Computed values

IrO₂ (iridium oxide) (P4₂/mnm, #136), Os solute, rich limits set by the pure elements or spontaneous vacancies, ignoring other compounds by r2SCAN meta-GGA (remark: this method missed its lab check) => equilibrium Ea for Ir-vacancy-assisted diffusion from the ground-state site, Ir-rich 8.53 eV, activation energy for Ir-vacancy-mediated diffusion at equilibrium under O-rich conditions, referenced to the most stable site 5.68 eV